Relaxed structures from a DFT study of Se on Si's site near the interface of pseudomorphic Si0.75Ge0.25 on Si(001)

They can include metastable forms and reference structures, such as a clean host or a free molecule. Learned potentials proposed many of the starting structures, and made any amorphous part.

A periodic cell (Ge60SeSi419, charge +1, net moment 1 μB), relaxed in HSE06:
480
Lattice="12.174 12.174 0 -12.174 12.174 0 0 0 32.9198" pbc="T T T"
Si -0.61 1.855 0.691
Ge -1.831 5.475 0.714
Si 1.83 6.683 0.707
Si -6.705 7.926 0.705
Si 5.468 7.927 0.705
Ge -3.054 9.135 0.713
Ge 9.12 9.135 0.713
Ge 0.63 10.307 0.689
Si -7.904 11.565 0.714
Si 4.269 11.565 0.714
Si -4.26 12.773 0.685
Si 7.914 12.773 0.685
Si -0.611 14.029 0.691
Si -9.137 15.205 0.71
Si 3.037 15.205 0.71
Si -5.495 16.462 0.688
Si 6.679 16.462 0.688
Ge -1.831 17.648 0.713
Si 1.829 18.857 0.708
Ge 0.63 22.482 0.69
Ge 0.013 0.026 2.086
Si -1.205 3.633 2.105
Si 2.405 4.849 2.058
Si -6.068 6.11 2.052
Si 6.106 6.111 2.052
Si -2.422 7.31 2.119
Si 1.231 8.478 2.107
Si -7.318 9.739 2.086
Si 4.856 9.739 2.086
Si -3.704 10.98 2.086
Si 8.47 10.98 2.086
Ge 0.013 12.2 2.086
Si -8.514 13.389 2.079
Si 3.659 13.389 2.079
Ge -4.864 14.618 2.081
Ge 7.31 14.618 2.081
Si -1.205 15.806 2.104
Si 2.405 17.023 2.058
Si -2.422 19.484 2.119
Si 1.231 20.652 2.107
Ge 4.248 5.497 3.436
Si -4.263 6.711 3.435
Ge 4.248 17.671 3.436
Si -4.263 18.885 3.435
Si -3.01 3.03 3.477
Si 0.603 4.276 3.459
Si -0.592 7.894 3.476
Si -9.134 9.136 3.465
Si 3.04 9.137 3.465
Si -5.505 10.354 3.46
Si 6.669 10.354 3.46
Ge -1.869 11.569 3.497
Ge 10.305 11.57 3.497
Si -10.309 12.785 3.466
Si 1.865 12.785 3.466
Si -6.705 13.97 3.46
Si 5.469 13.97 3.46
Si -3.01 15.204 3.476
Si 0.603 16.45 3.458
Si -0.592 20.068 3.476
Si 3.61 7.32 4.839
Si -4.879 8.517 4.787
Si 7.295 8.518 4.786
Si -1.199 9.709 4.827
Si -9.706 10.976 4.822
Si 2.468 10.975 4.822
Si -6.085 12.178 4.838
Si 6.088 12.178 4.838
Si 3.61 19.494 4.839
Si -1.2 21.883 4.826
Ge 1.21 2.436 4.869
Ge -3.641 4.88 4.853
Si 0.005 6.078 4.856
Si -2.454 13.42 4.895
Si 9.719 13.42 4.895
Ge 1.209 14.609 4.869
Ge -7.305 15.8 4.876
Ge 4.869 15.8 4.876
Ge -3.641 17.054 4.852
Si 0.005 18.251 4.855
Si 1.822 6.683 6.224
Ge -6.694 7.884 6.203
Ge 5.48 7.885 6.203
Ge -3.039 9.079 6.201
Ge 0.621 10.37 6.222
Si -7.912 11.619 6.199
Si 4.261 11.619 6.199
Si -4.288 12.817 6.222
Si 7.885 12.817 6.222
Si 1.822 18.856 6.223
Ge -3.039 21.253 6.2
Ge 0.621 22.544 6.221
Si -0.641 1.827 6.272
Si 3.03 3.051 6.286
Si -1.789 5.465 6.252
Si -0.641 14.001 6.272
Si 3.029 15.224 6.285
Si -5.466 16.427 6.263
Si 6.708 16.427 6.263
Si -1.79 17.638 6.252
Si 0 0.03 7.643
Si -1.216 3.652 7.639
Si 2.429 4.879 7.623
Si -2.451 7.247 7.618
Si 1.208 8.499 7.581
Ge -7.291 9.788 7.596
Ge 4.881 9.788 7.597
Ge -3.633 10.977 7.612
Ge 8.54 10.977 7.611
Si 0 12.204 7.644
Si -8.517 13.4 7.619
Si 3.655 13.401 7.619
Si -4.87 14.615 7.62
Si 7.303 14.615 7.62
Si -1.216 15.825 7.639
Si 2.428 17.053 7.623
Si -6.094 18.227 7.623
Si 6.08 18.226 7.624
Si -2.453 19.421 7.617
Si 1.208 20.673 7.579
Si 0.614 4.268 9.001
Si 4.262 5.446 8.987
Si -4.27 6.646 8.973
Ge -0.619 7.916 9.003
Ge 3.005 9.145 9
Si -5.461 10.356 9
Si 6.711 10.357 9
Si -1.797 11.577 9.025
Si 10.376 11.578 9.023
Si -10.34 12.807 8.988
Si 1.834 12.806 8.99
Si -6.697 14.031 8.979
Si 5.475 14.031 8.979
Si -3.049 15.204 8.996
Si 9.126 15.205 8.995
Si 0.614 16.441 9
Si 4.262 17.617 8.987
Si -4.271 18.821 8.973
Ge -0.62 20.091 9
Ge 3.006 21.319 8.997
Si 1.255 2.456 10.357
Si -3.689 4.843 10.352
Si 0.028 6.077 10.384
Ge 3.659 7.269 10.408
Ge -4.856 8.503 10.375
Ge 7.313 8.503 10.375
Si -1.221 9.764 10.412
Si -9.798 10.989 10.37
Si 2.374 10.989 10.373
Ge -6.054 12.204 10.375
Ge 6.115 12.204 10.375
Si -2.442 13.388 10.367
Si 9.731 13.387 10.366
Si 1.255 14.63 10.358
Si -7.306 15.822 10.379
Si 4.866 15.82 10.382
Si -3.691 17.017 10.352
Si 0.026 18.251 10.382
Ge 3.661 19.443 10.405
Si -1.223 21.937 10.409
Ge -0.583 1.799 11.743
Ge -1.855 5.51 11.734
Ge -0.581 13.97 11.745
Ge -1.856 17.683 11.731
Si 3.046 3.062 11.755
Si 1.808 6.674 11.794
Si -6.673 7.871 11.792
Si 5.499 7.873 11.796
Si -3.036 9.162 11.779
Si 9.135 9.165 11.776
Si 0.607 10.343 11.77
Ge -7.953 11.583 11.758
Ge 4.219 11.58 11.762
Si -4.22 12.804 11.789
Si 7.949 12.807 11.785
Si 3.045 15.23 11.759
Si -5.487 16.432 11.752
Si 6.688 16.43 11.751
Si 1.81 18.845 11.789
Si 0.607 22.52 11.764
Si 2.449 4.866 13.149
Si -2.476 7.339 13.14
Si 1.24 8.526 13.124
Si 8.522 10.974 13.148
Si -8.56 13.423 13.14
Si 3.608 13.417 13.148
Si -4.851 14.63 13.124
Si 7.322 14.63 13.126
Si 2.448 17.041 13.149
Si -2.486 19.512 13.134
Si 1.241 20.7 13.113
Ge -1.217 3.66 13.176
Ge -7.287 9.716 13.176
Ge 4.877 9.713 13.184
Si -3.642 10.973 13.153
Si 0.01 12.133 13.164
Ge -1.221 15.834 13.175
Si -6.08 18.235 13.158
Si 6.101 18.236 13.156
Si 0.011 24.307 13.16
Si 0.649 4.26 14.523
Si 4.263 5.48 14.528
Si -4.266 6.701 14.526
Ge -0.62 7.947 14.511
Si -1.82 11.555 14.519
Si 10.347 11.567 14.509
Si 1.828 12.745 14.519
Si -10.347 12.759 14.509
Ge -6.697 14.009 14.524
Ge 5.476 14.005 14.526
Si -3.083 15.247 14.539
Si 9.091 15.25 14.538
Si 0.653 16.426 14.521
Si 4.267 17.645 14.523
Si -4.271 18.878 14.528
Ge -0.622 20.124 14.494
Si 3.02 21.28 14.539
Si 3.017 9.105 14.554
Si -5.439 10.36 14.551
Si 6.729 10.362 14.551
Ge 1.233 2.421 15.92
Si -3.66 4.891 15.909
Ge 0.02 6.074 15.931
Si 3.657 7.295 15.907
Si -4.851 8.525 15.899
Si 7.306 8.524 15.901
Si -1.228 9.773 15.925
Si 2.43 10.941 15.903
Si -9.714 10.953 15.878
Si -6.083 12.156 15.919
Si 6.081 12.152 15.925
Ge -2.458 13.394 15.91
Ge 9.713 13.397 15.912
Ge 1.228 14.588 15.923
Si -7.301 15.859 15.921
Si 4.875 15.856 15.925
Si -3.669 17.062 15.905
Ge -0.01 18.246 15.916
Si 3.685 19.482 15.891
Si -1.259 21.94 15.903
Si 1.91 18.75 17.224
Si 0.559 22.685 17.164
Si -0.622 1.84 17.31
Si -1.849 5.469 17.295
Si 1.865 6.703 17.31
Si -6.674 7.912 17.265
Si 5.48 7.919 17.267
Si -3.041 9.131 17.281
Si 9.116 9.136 17.28
Si 0.607 10.357 17.279
Si -7.916 11.567 17.271
Si 4.25 11.552 17.272
Si -4.294 12.77 17.308
Si 7.874 12.772 17.306
Si -0.619 13.997 17.317
Si -9.096 15.233 17.302
Si 3.08 15.218 17.298
Si -5.479 16.45 17.282
Si 6.701 16.447 17.279
Si -1.858 17.627 17.298
Si -6.077 6.093 18.644
Si 6.081 6.097 18.641
Si -2.433 7.307 18.645
Si 1.222 8.532 18.645
Si -7.283 9.742 18.615
Si 4.864 9.735 18.64
Si -8.509 13.394 18.644
Si 3.663 13.38 18.648
Si -4.878 14.616 18.644
Si 7.296 14.616 18.648
Si -2.46 19.472 18.625
Se 1.224 20.705 18.647
Si -0.01 0.027 18.676
Si -1.23 3.661 18.665
Si 2.444 4.871 18.664
Si -3.656 10.948 18.651
Si 8.505 10.951 18.654
Si -0.001 12.169 18.657
Si -1.231 15.818 18.665
Si 2.455 17.016 18.691
Si 0.607 4.267 20.012
Si 4.267 5.483 20.018
Si -4.257 6.7 20.01
Si -0.604 7.913 20.004
Si 3.044 9.135 20.01
Si -5.479 10.344 20.017
Si 6.684 10.342 20.012
Si -1.829 11.558 20.012
Si 10.332 11.567 20.011
Si -10.339 12.799 20.007
Si 1.83 12.781 20.008
Si -6.693 14.003 20.015
Si 5.48 13.996 20.014
Si -3.056 15.21 20.018
Si 9.121 15.215 20.015
Si 0.602 16.422 20.016
Si 4.285 17.646 20.02
Si -4.271 18.872 20.015
Si -9.001 9.165 20.1
Si -0.74 20.035 20.111
Si 1.216 2.443 21.373
Si -3.655 4.871 21.372
Si 0.001 6.091 21.372
Si 3.651 7.309 21.372
Si -4.872 8.518 21.374
Si 7.298 8.523 21.374
Si -1.218 9.734 21.37
Si -9.751 10.98 21.382
Si 2.437 10.958 21.372
Si -6.086 12.174 21.369
Si 6.087 12.171 21.374
Si -2.439 13.383 21.373
Si 9.733 13.393 21.377
Si 1.218 14.6 21.376
Si -7.303 15.829 21.374
Si 4.875 15.817 21.381
Si -3.657 17.042 21.369
Si 0.011 18.232 21.396
Si 3.659 19.449 21.393
Si -1.226 21.936 21.389
Si -0.61 1.827 22.73
Si 3.043 3.049 22.732
Si -1.826 5.479 22.729
Si 1.826 6.699 22.733
Si -6.689 7.914 22.743
Si 5.475 7.913 22.736
Si -3.044 9.128 22.733
Si 9.12 9.126 22.74
Si 0.608 10.347 22.73
Si -7.907 11.567 22.735
Si 4.26 11.567 22.733
Si -4.262 12.777 22.735
Si 7.91 12.778 22.736
Si -0.613 13.995 22.732
Si 3.042 15.217 22.734
Si -5.479 16.434 22.736
Si 6.7 16.432 22.737
Si -1.837 17.646 22.739
Si 1.826 18.869 22.75
Si 0.607 22.523 22.743
Si -0.004 0.006 24.097
Si -1.219 3.654 24.091
Si 2.433 4.873 24.092
Si 6.085 6.086 24.093
Si -2.436 7.301 24.092
Si 1.216 8.524 24.092
Si -7.307 9.74 24.095
Si 4.869 9.741 24.093
Si -3.652 10.953 24.095
Si 8.519 10.958 24.101
Si -0.002 12.171 24.093
Si -8.525 13.396 24.092
Si 3.651 13.391 24.093
Si -4.87 14.605 24.092
Si 7.306 14.605 24.095
Si -1.22 15.818 24.097
Si 2.435 17.037 24.1
Si 6.088 18.255 24.099
Si -2.435 19.476 24.095
Si 1.216 20.697 24.102
Si -3.043 3.041 25.453
Si 0.607 4.263 25.452
Si 4.259 5.478 25.451
Si -4.258 6.692 25.455
Si -0.61 7.913 25.452
Si -9.13 9.133 25.456
Si 3.042 9.133 25.451
Si -5.479 10.346 25.454
Si 6.692 10.346 25.456
Si -1.827 11.564 25.455
Si 10.347 11.566 25.458
Si -10.349 12.786 25.454
Si 1.824 12.784 25.452
Si -6.696 13.998 25.451
Si 5.477 13.998 25.452
Si -3.047 15.211 25.456
Si 0.605 16.434 25.456
Si 4.261 17.65 25.456
Si -4.262 18.866 25.454
Si -0.612 20.086 25.458
Si 1.216 2.439 26.813
Si -3.654 4.864 26.814
Si -0.003 6.088 26.813
Si 3.65 7.305 26.807
Si -4.869 8.519 26.812
Si 7.305 8.52 26.812
Si -1.218 9.738 26.813
Si -9.74 10.961 26.813
Si 2.434 10.959 26.81
Si -6.09 12.173 26.812
Si 6.083 12.173 26.814
Si -2.436 13.389 26.818
Si 9.739 13.393 26.818
Si 1.217 14.609 26.814
Si -7.306 15.825 26.809
Si 4.869 15.822 26.812
Si -3.656 17.038 26.813
Si -0.002 18.259 26.816
Si 3.651 19.478 26.811
Si -1.218 21.914 26.816
Si -0.607 1.83 28.176
Si 3.045 3.045 28.171
Si -1.829 5.474 28.172
Si 1.826 6.698 28.169
Si -6.696 7.909 28.167
Si 5.477 7.909 28.166
Si -3.045 9.132 28.173
Si 9.129 9.132 28.174
Si 0.61 10.349 28.17
Si -7.915 11.567 28.174
Si 4.257 11.566 28.174
Si -4.266 12.781 28.173
Si 7.908 12.782 28.172
Si -0.608 14.002 28.176
Si 3.044 15.218 28.173
Si -5.483 16.43 28.172
Si 6.692 16.43 28.174
Si -1.831 17.647 28.173
Si 1.826 18.872 28.172
Si 0.61 22.523 28.172
Si -1.218 3.653 29.54
Si 2.436 4.873 29.528
Si 6.077 6.083 29.528
Si -2.441 7.3 29.526
Si 1.221 8.524 29.529
Si -7.302 9.734 29.523
Si 4.872 9.734 29.523
Si -3.654 10.958 29.534
Si 8.52 10.959 29.534
Si -12.169 12.176 29.53
Si 0.005 12.174 29.53
Si -8.522 13.395 29.534
Si 3.651 13.394 29.535
Si -4.877 14.604 29.534
Si 7.298 14.604 29.535
Si -1.219 15.826 29.54
Si 2.436 17.046 29.53
Si 6.078 18.256 29.529
Si -2.441 19.474 29.527
Si 1.221 20.699 29.531
Si 0.616 4.265 30.892
Si 4.255 5.48 30.898
Si -4.272 6.696 30.883
Si -0.611 7.907 30.877
Si -9.12 9.125 30.89
Si 3.054 9.125 30.889
Si -5.484 10.349 30.889
Si 6.69 10.349 30.888
Si -1.823 11.573 30.886
Si 10.351 11.574 30.886
Si -10.346 12.783 30.895
Si 1.827 12.783 30.895
Si -6.701 14.001 30.902
Si 5.473 14.001 30.903
Si -3.051 15.212 30.893
Si 9.124 15.213 30.893
Si 0.616 16.438 30.892
Si 4.255 17.653 30.899
Si -4.273 18.87 30.883
Si -0.611 20.081 30.878
Si -3.68 4.866 32.237
Si 0.019 6.098 32.244
Si -4.901 8.514 32.241
Si 7.273 8.515 32.24
Si -1.221 9.735 32.218
Si -9.699 10.96 32.239
Si 2.475 10.96 32.239
Si -3.681 17.04 32.236
Si 0.019 18.271 32.244
Si -1.221 21.909 32.219
Si 1.22 2.438 32.254
Si 3.649 7.304 32.266
Si -6.088 12.17 32.258
Si 6.086 12.17 32.258
Si -2.432 13.392 32.258
Si 9.742 13.392 32.259
Si 1.22 14.611 32.254
Si -7.319 15.828 32.263
Si 4.856 15.827 32.263
Si 3.649 19.478 32.266

A periodic cell (Ge60SeSi419), relaxed in HSE06:
480
Lattice="12.174 12.174 0 -12.174 12.174 0 0 0 32.9198" pbc="T T T"
Si -0.61 1.855 0.691
Ge -1.831 5.475 0.713
Si 1.83 6.684 0.707
Si -6.706 7.926 0.705
Si 5.468 7.927 0.704
Ge -3.054 9.135 0.713
Ge 9.12 9.136 0.712
Ge 0.63 10.307 0.689
Si -7.904 11.565 0.714
Si 4.27 11.565 0.714
Si -4.26 12.773 0.685
Si 7.915 12.774 0.685
Si -0.611 14.029 0.691
Si -9.136 15.205 0.71
Si 3.037 15.205 0.709
Si -5.495 16.462 0.687
Si 6.679 16.462 0.688
Ge -1.831 17.649 0.713
Si 1.829 18.857 0.707
Ge 0.63 22.482 0.689
Ge 0.013 0.026 2.086
Si -1.204 3.633 2.105
Si 2.406 4.849 2.058
Si -6.068 6.11 2.053
Si 6.106 6.111 2.052
Si -2.422 7.31 2.12
Si 1.231 8.478 2.108
Si -7.317 9.739 2.086
Si 4.856 9.739 2.086
Si -3.704 10.98 2.086
Si 8.47 10.981 2.086
Ge 0.013 12.2 2.086
Si -8.514 13.389 2.079
Si 3.659 13.389 2.079
Ge -4.864 14.618 2.081
Ge 7.31 14.618 2.081
Si -1.205 15.807 2.104
Si 2.405 17.023 2.058
Si -2.422 19.484 2.119
Si 1.231 20.652 2.107
Ge 4.248 5.497 3.436
Si -4.263 6.711 3.435
Ge 4.248 17.671 3.437
Si -4.263 18.886 3.435
Si -3.01 3.03 3.477
Si 0.603 4.276 3.459
Si -0.592 7.894 3.476
Si -9.134 9.136 3.465
Si 3.04 9.137 3.465
Si -5.505 10.354 3.46
Si 6.669 10.355 3.46
Ge -1.869 11.569 3.497
Ge 10.305 11.57 3.497
Si -10.308 12.785 3.467
Si 1.865 12.785 3.466
Si -6.705 13.97 3.46
Si 5.469 13.97 3.461
Si -3.01 15.204 3.477
Si 0.602 16.45 3.458
Si -0.592 20.068 3.476
Si 3.61 7.32 4.84
Si -4.879 8.517 4.787
Si 7.295 8.518 4.786
Si -1.199 9.709 4.827
Si -9.706 10.975 4.823
Si 2.468 10.976 4.823
Si -6.085 12.178 4.838
Si 6.088 12.178 4.839
Si 3.61 19.494 4.84
Si -1.2 21.883 4.827
Ge 1.21 2.435 4.87
Ge -3.641 4.88 4.853
Si 0.006 6.078 4.856
Si -2.454 13.42 4.895
Si 9.719 13.42 4.896
Ge 1.208 14.61 4.869
Ge -7.305 15.8 4.877
Ge 4.869 15.8 4.877
Ge -3.641 17.054 4.853
Si 0.005 18.252 4.856
Si 1.823 6.683 6.225
Ge -6.694 7.884 6.204
Ge 5.48 7.886 6.203
Ge -3.039 9.078 6.201
Ge 0.621 10.37 6.223
Si -7.912 11.619 6.2
Si 4.261 11.619 6.2
Si -4.288 12.817 6.223
Si 7.885 12.817 6.224
Si 1.822 18.857 6.224
Ge -3.039 21.253 6.202
Ge 0.621 22.544 6.223
Si -0.64 1.827 6.272
Si 3.03 3.05 6.287
Si -1.789 5.465 6.253
Si -0.641 14.001 6.273
Si 3.028 15.225 6.286
Si -5.466 16.427 6.263
Si 6.708 16.427 6.264
Si -1.79 17.639 6.253
Si 0 0.03 7.645
Si -1.215 3.651 7.639
Si 2.429 4.879 7.624
Si -2.451 7.246 7.619
Si 1.209 8.499 7.583
Ge -7.291 9.788 7.598
Ge 4.881 9.788 7.598
Ge -3.633 10.977 7.612
Ge 8.54 10.977 7.614
Si -0.001 12.205 7.645
Si -8.517 13.4 7.62
Si 3.654 13.401 7.619
Si -4.87 14.615 7.62
Si 7.303 14.615 7.622
Si -1.216 15.826 7.641
Si 2.428 17.053 7.625
Si -6.093 18.228 7.623
Si 6.08 18.226 7.626
Si -2.452 19.421 7.619
Si 1.209 20.672 7.582
Si 0.614 4.267 9.002
Si 4.263 5.448 8.986
Si -4.269 6.646 8.975
Ge -0.619 7.916 9.005
Ge 3.005 9.146 9.002
Si -5.461 10.357 9.001
Si 6.711 10.358 9.002
Si -1.797 11.576 9.025
Si 10.377 11.577 9.026
Si -10.34 12.807 8.99
Si 1.834 12.807 8.991
Si -6.696 14.031 8.98
Si 5.473 14.033 8.979
Si -3.049 15.205 8.998
Si 9.127 15.204 8.996
Si 0.614 16.442 9.003
Si 4.261 17.618 8.99
Si -4.271 18.822 8.974
Ge -0.62 20.091 9.003
Ge 3.006 21.319 9
Si 1.255 2.455 10.359
Si -3.687 4.841 10.353
Si 0.028 6.076 10.386
Ge 3.659 7.269 10.41
Ge -4.856 8.503 10.376
Ge 7.314 8.503 10.377
Si -1.221 9.764 10.414
Si -9.798 10.989 10.373
Si 2.374 10.99 10.375
Ge -6.054 12.204 10.377
Ge 6.113 12.206 10.374
Si -2.443 13.386 10.368
Si 9.731 13.387 10.369
Si 1.255 14.63 10.36
Si -7.305 15.824 10.378
Si 4.866 15.821 10.384
Si -3.69 17.017 10.354
Si 0.027 18.252 10.385
Ge 3.66 19.443 10.409
Si -1.222 21.937 10.413
Ge -0.582 1.796 11.747
Ge -1.854 5.508 11.736
Ge -0.583 13.969 11.745
Ge -1.856 17.684 11.734
Si 3.048 3.064 11.753
Si 1.809 6.673 11.796
Si -6.672 7.872 11.794
Si 5.499 7.873 11.798
Si -3.036 9.163 11.781
Si 9.134 9.165 11.778
Si 0.607 10.343 11.772
Ge -7.953 11.583 11.76
Ge 4.219 11.581 11.765
Si -4.22 12.804 11.79
Si 7.946 12.808 11.784
Si 3.044 15.232 11.763
Si -5.487 16.432 11.754
Si 6.691 16.43 11.751
Si 1.809 18.847 11.794
Si 0.607 22.518 11.769
Si -2.477 7.339 13.141
Si 1.24 8.526 13.125
Si 8.52 10.977 13.146
Si -8.56 13.427 13.138
Si -4.851 14.631 13.126
Si 7.321 14.63 13.128
Si -2.483 19.513 13.137
Si 1.241 20.7 13.122
Ge -1.217 3.659 13.18
Si 2.449 4.866 13.151
Ge -7.29 9.715 13.18
Ge 4.878 9.713 13.185
Si -3.644 10.973 13.155
Si 0.011 12.134 13.166
Si 3.609 13.419 13.152
Ge -1.219 15.833 13.176
Si 2.449 17.043 13.153
Si -6.079 18.235 13.16
Si 6.103 18.234 13.154
Si 0.012 24.306 13.166
Si 0.65 4.258 14.526
Si 4.263 5.478 14.529
Si -4.266 6.702 14.527
Ge -0.62 7.947 14.512
Si -1.82 11.557 14.52
Si 10.344 11.563 14.509
Si 1.827 12.748 14.522
Si -10.341 12.758 14.509
Ge -6.697 14.008 14.525
Ge 5.476 14.007 14.53
Si -3.083 15.249 14.54
Si 9.09 15.248 14.542
Si 0.651 16.43 14.525
Si 4.27 17.65 14.524
Si -4.27 18.879 14.53
Ge -0.624 20.124 14.504
Si 3.023 21.282 14.548
Si 3.017 9.105 14.555
Si -5.441 10.359 14.554
Si 6.731 10.361 14.552
Ge 1.232 2.416 15.923
Si -3.662 4.891 15.91
Ge 0.019 6.073 15.932
Si 3.657 7.294 15.909
Si -4.853 8.524 15.902
Si 7.309 8.525 15.904
Si -1.228 9.774 15.927
Si 2.431 10.941 15.904
Si -9.72 10.957 15.88
Si -6.086 12.156 15.922
Si 6.083 12.152 15.926
Ge -2.457 13.396 15.912
Ge 9.715 13.394 15.914
Ge 1.23 14.592 15.925
Si -7.302 15.857 15.924
Si 4.872 15.86 15.927
Si -3.667 17.064 15.908
Ge -0.002 18.246 15.921
Si 3.682 19.476 15.893
Si -1.255 21.947 15.905
Si 1.917 18.744 17.22
Si 0.555 22.699 17.151
Si -0.622 1.839 17.316
Si -1.852 5.473 17.297
Si 1.865 6.701 17.311
Si -6.679 7.917 17.263
Si 5.481 7.916 17.267
Si -3.042 9.134 17.281
Si 9.123 9.132 17.278
Si 0.607 10.358 17.279
Si 4.253 11.549 17.273
Si -7.918 11.56 17.269
Si -4.294 12.771 17.307
Si 7.876 12.77 17.308
Si -0.618 14.001 17.319
Si -9.096 15.229 17.303
Si 3.081 15.219 17.304
Si -5.479 16.449 17.281
Si 6.7 16.448 17.282
Si -1.856 17.634 17.298
Si -6.083 6.096 18.644
Si 6.077 6.093 18.642
Si -2.436 7.31 18.645
Si 1.223 8.532 18.645
Si -7.284 9.742 18.621
Si 4.868 9.732 18.64
Si -8.512 13.388 18.644
Si 3.667 13.376 18.648
Si -4.878 14.616 18.645
Si 7.296 14.615 18.648
Si -2.459 19.472 18.633
Se 1.223 20.705 18.647
Si -0.01 0.024 18.667
Si -1.234 3.664 18.664
Si 2.44 4.868 18.665
Si 8.512 10.948 18.654
Si -3.652 10.952 18.653
Si 0.003 12.172 18.658
Si -1.228 15.824 18.665
Si 2.454 17.019 18.683
Si 0.604 4.266 20.012
Si 4.262 5.481 20.017
Si -4.26 6.701 20.009
Si -0.605 7.913 20.003
Si 3.045 9.134 20.009
Si -5.479 10.345 20.01
Si 6.688 10.341 20.011
Si -1.825 11.56 20.011
Si 10.341 11.564 20.012
Si -10.345 12.791 20.008
Si 1.833 12.783 20.008
Si -6.695 14.001 20.012
Si 5.482 13.996 20.014
Si -3.054 15.212 20.017
Si 9.119 15.215 20.016
Si 0.607 16.429 20.018
Si 4.278 17.648 20.021
Si -4.271 18.871 20.009
Si -8.985 9.167 20.108
Si -0.758 20.028 20.124
Si 1.216 2.439 21.37
Si -3.657 4.871 21.37
Si 0 6.091 21.37
Si 3.651 7.308 21.372
Si -4.876 8.52 21.372
Si 7.302 8.521 21.372
Si -1.219 9.735 21.369
Si -9.746 10.974 21.379
Si 2.438 10.958 21.371
Si -6.089 12.172 21.368
Si 6.089 12.171 21.372
Si -2.439 13.385 21.371
Si 9.733 13.389 21.374
Si 1.217 14.603 21.373
Si -7.304 15.827 21.373
Si 4.875 15.82 21.378
Si -3.654 17.045 21.368
Si 0.003 18.235 21.395
Si 3.662 19.455 21.392
Si -1.23 21.928 21.388
Si -0.61 1.824 22.728
Si 3.042 3.047 22.73
Si -1.827 5.478 22.728
Si 1.825 6.699 22.732
Si -6.692 7.909 22.743
Si 5.477 7.914 22.733
Si -3.046 9.128 22.73
Si 9.122 9.13 22.739
Si 0.608 10.347 22.729
Si -7.912 11.568 22.732
Si 4.262 11.567 22.732
Si -4.263 12.776 22.732
Si 7.911 12.777 22.736
Si -0.612 13.996 22.731
Si 3.042 15.219 22.732
Si -5.477 16.433 22.732
Si 6.699 16.433 22.738
Si -1.832 17.642 22.74
Si 1.827 18.866 22.74
Si 0.606 22.525 22.733
Si -0.003 0.002 24.093
Si -1.219 3.652 24.089
Si 2.433 4.872 24.09
Si -6.083 6.081 24.102
Si 6.086 6.086 24.091
Si -2.436 7.301 24.09
Si 1.216 8.523 24.092
Si -7.308 9.739 24.09
Si 4.869 9.741 24.091
Si -3.653 10.953 24.093
Si 8.516 10.957 24.103
Si -0.002 12.172 24.091
Si -8.524 13.396 24.093
Si 3.651 13.392 24.091
Si -4.87 14.605 24.09
Si 7.306 14.605 24.094
Si -1.223 15.815 24.101
Si 2.434 17.04 24.097
Si -2.433 19.476 24.09
Si 1.216 20.697 24.093
Si 0.607 4.263 25.45
Si 4.26 5.478 25.449
Si 3.042 9.133 25.449
Si 1.824 12.784 25.45
Si -3.043 3.04 25.452
Si -4.256 6.69 25.456
Si -0.611 7.913 25.451
Si -9.133 9.132 25.451
Si -5.481 10.345 25.451
Si 6.689 10.348 25.458
Si -1.828 11.564 25.453
Si 10.347 11.566 25.456
Si -10.35 12.786 25.451
Si -6.696 14 25.451
Si 5.477 13.999 25.451
Si -3.048 15.208 25.457
Si 0.606 16.433 25.455
Si 4.26 17.65 25.454
Si -4.26 18.867 25.45
Si -0.61 20.087 25.453
Si 1.216 2.438 26.811
Si -3.652 4.863 26.815
Si -0.003 6.087 26.812
Si 3.651 7.305 26.806
Si -4.869 8.519 26.809
Si 7.305 8.519 26.81
Si -1.219 9.738 26.812
Si -9.741 10.96 26.809
Si 2.434 10.959 26.809
Si -6.091 12.172 26.81
Si 6.081 12.174 26.814
Si -2.438 13.386 26.819
Si 9.739 13.392 26.816
Si 1.217 14.609 26.813
Si -7.305 15.826 26.809
Si 4.869 15.823 26.811
Si -3.656 17.038 26.811
Si -0.002 18.26 26.813
Si 3.65 19.478 26.807
Si -1.217 21.913 26.813
Si -0.607 1.83 28.175
Si 3.045 3.046 28.169
Si -1.827 5.472 28.173
Si 1.826 6.698 28.167
Si -6.696 7.909 28.164
Si 5.478 7.909 28.164
Si -3.045 9.131 28.172
Si 9.129 9.132 28.171
Si 0.61 10.349 28.168
Si -7.916 11.566 28.171
Si 4.256 11.568 28.175
Si -4.267 12.778 28.173
Si 7.908 12.782 28.171
Si -0.608 14.002 28.174
Si 3.045 15.218 28.172
Si -5.483 16.432 28.172
Si 6.692 16.43 28.172
Si -1.83 17.647 28.17
Si 1.826 18.871 28.169
Si 0.61 22.523 28.169
Si -1.217 3.653 29.541
Si 2.436 4.873 29.527
Si 6.078 6.084 29.528
Si -2.441 7.3 29.525
Si 1.221 8.525 29.528
Si -7.302 9.734 29.522
Si 4.872 9.735 29.522
Si -3.655 10.957 29.534
Si 8.52 10.959 29.532
Si -12.169 12.176 29.529
Si 0.004 12.174 29.529
Si -8.522 13.395 29.532
Si 3.65 13.395 29.536
Si -4.877 14.604 29.533
Si 7.298 14.604 29.535
Si -1.219 15.827 29.538
Si 2.436 17.046 29.528
Si 6.078 18.257 29.527
Si -2.441 19.474 29.525
Si 1.221 20.698 29.529
Si 0.617 4.265 30.892
Si 4.255 5.48 30.898
Si -4.273 6.696 30.882
Si -0.611 7.907 30.876
Si -9.12 9.125 30.888
Si 3.054 9.125 30.888
Si -5.485 10.348 30.889
Si 6.69 10.349 30.887
Si -1.823 11.573 30.885
Si 10.351 11.574 30.885
Si -10.346 12.783 30.893
Si 1.826 12.783 30.895
Si -6.701 14.001 30.901
Si 5.473 14.001 30.902
Si -3.051 15.213 30.891
Si 9.124 15.213 30.893
Si 0.616 16.438 30.891
Si 4.255 17.653 30.898
Si -4.273 18.871 30.882
Si -0.611 20.081 30.876
Si -3.681 4.866 32.236
Si 0.02 6.098 32.243
Si -4.901 8.514 32.241
Si 7.274 8.515 32.24
Si -1.221 9.735 32.218
Si -9.699 10.96 32.238
Si 2.475 10.96 32.238
Si -3.681 17.04 32.235
Si 0.019 18.272 32.243
Si -1.221 21.909 32.218
Si 1.221 2.437 32.254
Si 3.649 7.304 32.265
Si -6.089 12.17 32.257
Si 6.086 12.171 32.257
Si -2.432 13.392 32.257
Si 9.743 13.392 32.258
Si 1.219 14.612 32.254
Si -7.319 15.827 32.262
Si 4.856 15.827 32.263
Si 3.649 19.478 32.265
